Calculated properties

According to EAM (force field), AlCuTi2 [P21/m] (+2.4% [100] uniaxial strain) (remark: doubtful: it relaxed to a cell whose proportions differ from the given one's by over 8%) has a volume of 16 Å^3/atom.